{"formula": "Br atom elimination from CF2ClBr upon gas-phase electron capture to leave the CF2Cl⁻ anion", "xc": "ωB97M-V//ωB97X-D3(BJ)", "remark": "not checked against measurements", "thermochemical threshold energy at 0 K [eV]": 0.66}
{"formula": "electron-impact fragmentation of Ni(C2H4)(CO)3 gas into the anion Ni(CO)3⁻ and the cation C2H4⁺", "xc": "B2GP-PLYP-D3(BJ)//ωB97X-D3(BJ)", "remark": "not checked against measurements; spin-contaminated", "thermochemical threshold energy at 0 K [eV]": 10.50}